First-principles data

Formula	Case	Method	Remark	Result
amorphous HfO2 with 6.7×10¹⁴ OH/cm²	reaction O-H* + LaCp3 → O-La(C5H5)2* + CpH (LaCp3 = tris(cyclopentadienyl)lanthanum) at a full inhibitor layer of aniline (bound by aniline + OH* → C6H6N* + H2O; 4.2 per nm²), 1.19 nm² periodic slab, gas held at 10 Pa	transition-state theory on r2SCAN+rVV10	not checked against measurements; a surface atom is drawn up, over an unknown barrier; an unconfirmed saddle; one patch of a glass that a learned potential made; with estimated vibrations	log10(r_net / s⁻¹) per site at 150 °C, competing reactions neglected -25.4; log10(r_net / s⁻¹) per site at 250 °C, competing reactions neglected -20.9; log10(r_net / s⁻¹) per site at 350 °C, competing reactions neglected -17.9
amorphous Si3N4 with 4.3×10¹⁴ cm⁻² NH2 and 4.3×10¹⁴ cm⁻² NH	reaction N-H* + MoCl5 → N-MoCl4* + HCl at a full inhibitor layer of phenol (bound by phenol → C6H5O* + H*; 1.7 per nm²), less one molecule per cell,, 1.16 nm² supercell	r2SCAN+rVV10	one patch of a glass that a learned potential made; the slab has a lower form	Bader partial charge on the reacting N atom in the transition-state structure -1.52 e; Bader partial charge on the reacting H atom in the transition-state structure 0.47 e; Bader partial charge on the reacting Mo atom in the transition-state structure 2.11 e; Bader partial charge on the reacting Cl atom in the transition-state structure -0.68 e
clean (100)-oriented TiN surface	reaction RuCpEt(CO)2 → Ru(C5H5)(CO)2* + Et* (RuCpEt(CO)2 = dicarbonyl(cyclopentadienyl)(ethyl)ruthenium) at a full inhibitor layer of acetic acid (bound by AcOH → C2H3O2* + ½ H2; 5.6 per nm²), less one molecule per cell,, 1.78 nm² supercell	optB88-vdW//r2SCAN+rVV10	not checked against measurements	TS energy relative to separated reactants 0.38 eV; activation barrier from the adsorbed state 1.74 eV; shift of the transition-state energy by the inhibitor, inhibited less uninhibited surface, each at its best site 0.68 eV; E(adsorbed products) − E(separated reactants) -0.44 eV
bare Ru(0001)	tetrakis(dimethylamido)hafnium adsorbed on a full inhibitor layer of benzenethiol (bound by PhSH → C6H5S* + ½ H2; 1.9 per nm²), less one molecule per cell,, 1.57 nm² cell	r2SCAN+rVV10	the inhibitors move aside, over an unknown barrier	closest approach of the molecule's Hf to any surface Ru atom 2.82 angstrom; z(Hf, precursor) − z(top heavy atom, undisturbed layer) 0.3 angstrom; total Bader charge of the adsorbed molecule 0.04 e
amorphous Al2O3 with 7.2×10¹⁴ OH/cm²	reaction MoCl5 → MoCl4* + Cl* at a full inhibitor layer of phenylphosphonic acid (bound by PhPO3H2 + OH* → PC6H6O3* + H2O; 3.6 per nm²), 1.11 nm² supercell	HSE06-D3(BJ)//r2SCAN+rVV10	not checked against measurements; a higher saddle may lie on the way; an unconfirmed saddle; one patch of a glass that a learned potential made; the slab has a lower form	TS energy relative to separated reactants 1.81 eV; activation barrier from the adsorbed state 2.91 eV; shift of the transition-state energy by the inhibitor, inhibited less uninhibited surface, each at its best site 3.77 eV
bare W(110)	reaction MoCp2H2 → C10H11Mo* + H* (by C-H scission; MoCp2H2 = bis(cyclopentadienyl)dihydridomolybdenum) at a full inhibitor layer of aniline (bound by aniline → C6H6N* + ½ H2; 2.7 per nm²), 1.48 nm² cell, gas at 10 Pa	transition-state theory on rev-vdW-DF2//r2SCAN+rVV10	not checked against measurements; an unconfirmed saddle; the inhibitors move aside, over an unknown barrier; with estimated vibrations	log10 of the surface reaction rate constant relative to the adsorbed state, k in s⁻¹, T = 250 °C 0.8
amorphous SiO2 with 4.1 OH per nm²	reaction O-[C5H10F3Si]* + MoO2Cl2 → O-MoOCl2(O[C5H10F3Si])* at a full inhibitor layer of (dimethylamino)dimethyl(3,3,3-trifluoropropyl)silane (bound by SiMe2(C2H4CF3)(NMe2) + H* → SiC5H10F3* + C2H7N; 2.1 per nm²), less one molecule per cell,, 1.45 nm² cell, gas at 10 Pa	transition-state theory on HSE06-D3(BJ)//r2SCAN+rVV10	not checked against measurements; one patch of a glass that a learned potential made; the product can fall back, so it assumes a further step that takes 1 s; the slab has a lower form; with estimated vibrations	log10(r_net / s⁻¹) per site at 250 °C, competing reactions neglected -10.1; log10(r_net / s⁻¹) per site at 400 °C, competing reactions neglected -9.7; log10(r_net / s⁻¹) per site at 550 °C, competing reactions neglected -10.6
Cu(100) with 0.5 ML Cl in fourfold hollows, c(2×2)	reaction MoO2Cl2 → MoO2Cl2 (which only trades Cl with the surface, and is left with no bond to it), 1.01 nm² periodic slab, gas held at 10 Pa	transition-state theory on rev-vdW-DF2//r2SCAN+rVV10	this method missed its lab check on sticking probabilities; a higher saddle may lie on the way; the saddle may be that of another motion	Arrhenius activation energy of the reaction from the adsorbed state at 250 °C 0.68 eV; log10 of the surface reaction rate constant relative to the adsorbed state, k in s⁻¹, T = 250 °C 5.0; log10 of the site-normalized forward reaction rate in s⁻¹ at 250 °C, treating the reaction as irreversible -4.9
disordered RuO2 layer on Ru(0001), with 3.8 OH per nm² (a model of ruthenium's native oxide)	bis(ethylcyclopentadienyl)ruthenium adsorbed on a full inhibitor layer of bis(dimethylamino)dimethylsilane (bound by SiMe2(NMe2)2 + H* → SiC4H12N* + C2H7N; 1.9 per nm²), less one molecule per cell,, 1.57 nm² supercell	rev-vdW-DF2//r2SCAN+rVV10	not checked against measurements; its electronic state is in doubt; one patch of a glass that a learned potential made	E_ads of the molecule (negative = bound) -0.84 eV
bare TiN(100) versus amorphous Si3N4 with 4.3 NH2 and 4.3 NH per nm²	initial uptake of (cyclopentadienyl)tris(dimethylamido)zirconium with no inhibitor, precursor at 10 Pa	transition-state theory on rev-vdW-DF2//r2SCAN+rVV10 (no better than guessing on published processes)	this method missed its lab check on sticking probabilities; first steps on ideal surfaces, not a film's selectivity; one patch of a glass that a learned potential made; the limits are for a further step that takes 1 s or no time; the slab has a lower form; this approach missed its lab check on selectivity; uptake on TiN(100) may be too high	log₁₀ of uptake rate on TiN(100) over Si3N4 (lower limit, 350 °C) 1.3; upper bound on log10(r_TiN(100)/r_Si3N4) at 350 °C 2.3
bare Mo(110) surface	reaction MoCl5 → MoCl4* + Cl* at a full inhibitor layer of butyltrihydroxysilane (bound by Si(nBu)(OH)3 → SiC4H11O3* + ½ H2; 5.2 per nm²), 1.54 nm² periodic slab, gas held at 10 Pa	transition-state theory on r2SCAN+rVV10	not checked against measurements; each molecule is taken to wait as the bound ion; from a constrained structure, not a true saddle; includes a rearrangement of the surface; other bonds change too; the adsorbed precursor is ionized, so this holds only at about one per cell; the inhibitors move aside, over an unknown barrier; the product can fall back, so it assumes a further step that takes 1 s; the reference layer relaxed to a lower form; the top may be a constrained point on the way into the layer; with estimated vibrations	log10(r_net / s⁻¹) per site at 250 °C, competing reactions neglected -17.9; log10(r_net / s⁻¹) per site at 400 °C, competing reactions neglected -15.1; log10(r_net / s⁻¹) per site at 550 °C, competing reactions neglected -14.9